With r2SCAN+rVV10, we obtain for ZrO2:Gd (12.5 cat%) in the monoclinic P21/c phase with compensating V_O on 3.12% of sites (fully relaxed, single Zr28Gd4O62 SQS) (remark: not checked against measurements) a shortest cell edge in the pseudocubic setting of 5.184 angstrom, a pseudocubic lattice parameter bpc, with apc ≤ bpc ≤ cpc of 5.250 angstrom and a long-axis lattice parameter of the pseudocubic cell of 5.334 angstrom.
With r2SCAN+rVV10, we obtain for ZrO2:Ca (6.25 cat%) in the monoclinic P21/c phase with compensating V_O on 3.12% of sites (fully relaxed, single Zr30Ca2O62 SQS) (remark: not checked against measurements) a shortest cell edge in the pseudocubic setting of 5.166 angstrom, a pseudocubic lattice parameter bpc, with apc ≤ bpc ≤ cpc of 5.199 angstrom and a long-axis lattice parameter of the pseudocubic cell of 5.336 angstrom.
With LDA, we obtain for polar orthorhombic (Pca21) ZrO2 with Ba on 3.12% of the cation sites and compensating vacancies on 1.56% of the O sites (clamped to the polar phase's (111) plane at -3% biaxial strain, in its own lowest orientation, one quasi-random Zr31BaO63 cell) (remark: not checked against measurements) a shortest cell edge in the pseudocubic setting of 4.966 angstrom, a pseudocubic lattice parameter bpc, with apc ≤ bpc ≤ cpc of 4.998 angstrom and a long-axis lattice parameter of the pseudocubic cell of 5.167 angstrom.
With r2SCAN+rVV10, we obtain for (La, Nb) co-doped monoclinic HfO2 (P21/c) with 6.25% La and 6.25% Nb on the cation sites (0% biaxial strain relative to the polar phase's (001) plane, lowest-energy orientation for this phase, one Hf28La2Nb2O64 SQS cell) (remark: not checked against measurements) a shortest cell edge in the pseudocubic setting of 5.058 angstrom, a pseudocubic lattice parameter bpc, with apc ≤ bpc ≤ cpc of 5.257 angstrom and a long-axis lattice parameter of the pseudocubic cell of 5.265 angstrom.
With r2SCAN, we obtain for antipolar orthorhombic (Pbca) Hf0.5Zr0.5O2 doped with 3.12 cat.% Te (fully relaxed, single Zr16Hf15TeO64 SQS) (remark: not checked against measurements) a shortest cell edge in the pseudocubic setting of 5.037 angstrom, a pseudocubic lattice parameter bpc, with apc ≤ bpc ≤ cpc of 5.091 angstrom and a long-axis lattice parameter of the pseudocubic cell of 5.258 angstrom.
Calculations on Gd,Ti-codoped t-Hf0.5Zr0.5O2 (P42/nmc) with 12.5% Gd and 6.25% Ti on the cation sublattice and 3.12% of O sites vacant for charge compensation (fully relaxed, single Hf13Zr13Gd4Ti2O62 SQS) with r2SCAN+rVV10 (remark: not checked against measurements; the tetragonal cell is distorted, and is tetragonal only on average) yield a shortest cell edge in the pseudocubic setting of 5.103 angstrom, a pseudocubic lattice parameter bpc, with apc ≤ bpc ≤ cpc of 5.124 angstrom and a long-axis lattice parameter of the pseudocubic cell of 5.187 angstrom.
Calculations on t-phase Hf0.5Zr0.5O2 (space group P42/nmc) with 6.25 cation% Y and 6.25 cation% Ta (0% biaxial strain relative to the polar phase's (001) plane, lowest-energy orientation for this phase, one Hf14Zr14Y2Ta2O64 SQS cell) with r2SCAN (remark: not checked against measurements; the tetragonal cell is distorted, and is tetragonal only on average) yield a shortest cell edge in the pseudocubic setting of 5.061 angstrom, a pseudocubic lattice parameter bpc, with apc ≤ bpc ≤ cpc of 5.098 angstrom and a long-axis lattice parameter of the pseudocubic cell of 5.273 angstrom.
Calculations on P21/c Hf0.5Zr0.5O2 co-doped with 12.5% Gd and 6.25% Si on the cation sublattice, charge-compensated by vacancies on 3.12% of O sites (fully relaxed, single Hf13Zr13Gd4Si2O62 SQS) with PBEsol (remark: not checked against measurements) yield a shortest cell edge in the pseudocubic setting of 5.207 angstrom, a pseudocubic lattice parameter bpc, with apc ≤ bpc ≤ cpc of 5.218 angstrom and a long-axis lattice parameter of the pseudocubic cell of 5.294 angstrom.
With r2SCAN+rVV10, we obtain for monoclinic (P21/c) ZrO2 with Al on 3.12% of the cation sites, Ga on 3.12% of the cation sites and compensating vacancies on 1.56% of the O sites (stress-free, one quasi-random Zr30AlGaO63 cell) (remark: not checked against measurements) a shortest cell edge in the pseudocubic setting of 5.135 angstrom, a pseudocubic lattice parameter bpc, with apc ≤ bpc ≤ cpc of 5.174 angstrom and a long-axis lattice parameter of the pseudocubic cell of 5.318 angstrom.
With LDA, we obtain for Si:Hf0.5Zr0.5O2, tetragonal P42/nmc, 6.25% cation-site substitution with 1.56% O-site vacancies that are not charge-compensated (fully relaxed, single Hf15Zr15Si2O63 SQS) (remark: not checked against measurements; the tetragonal cell is distorted, and is tetragonal only on average) a shortest cell edge in the pseudocubic setting of 4.991 angstrom, a pseudocubic lattice parameter bpc, with apc ≤ bpc ≤ cpc of 5.007 angstrom and a long-axis lattice parameter of the pseudocubic cell of 5.118 angstrom.
Calculations on Er:HfO2 in the antipolar Pbca phase, 6.25 cation% Er, with compensating V_O on 1.56% of O sites (fully relaxed, single Hf30Er2O63 SQS) with r2SCAN (remark: not checked against measurements) yield a shortest cell edge in the pseudocubic setting of 5.037 angstrom, a pseudocubic lattice parameter bpc, with apc ≤ bpc ≤ cpc of 5.082 angstrom and a long-axis lattice parameter of the pseudocubic cell of 5.244 angstrom.
Calculations on non-polar orthorhombic (Pbcn) HfO2 with Zr on 25% of the cation sites (stress-free, one quasi-random Hf24Zr8O64 cell) with r2SCAN+rVV10 yield a shortest cell edge in the pseudocubic setting of 4.923 angstrom, a pseudocubic lattice parameter bpc, with apc ≤ bpc ≤ cpc of 5.207 angstrom and a long-axis lattice parameter of the pseudocubic cell of 5.708 angstrom.